Computed values

[HSE] TaNiSi2 (space group Cmcm): density of states within about 0.2 eV of the Fermi level = 0.361 states/eV per atom
[r²SCAN+D3(BJ)] HfSnS2Te2 (space group P-3m1): lattice constant a = 3.798 Å, lattice constant c = 12.64 Å, density = 6.481 g/cm³, mean distance to the nearest neighbour = 2.731 Å, shortest distance from Te to its first shell of neighbours = 2.849 Å, longest distance from Te to its first shell of neighbours = 2.849 Å
[PBEsol+DMFT] Co6NiGe (space group P-6m2), under biaxial strain of +1.5% in the (0001) plane, other dimensions fixed: calculated band gap = 0.00 eV
[r²SCAN] CuSbS (space group Pmn2_1): density = 6.124 g/cm³, mean distance to the nearest neighbour = 2.433 Å, lattice constant a = 3.666 Å, lattice constant b = 5.201 Å, lattice constant c = 6.183 Å, mean distance from the S site to its 4 nearest neighbours = 2.432 Å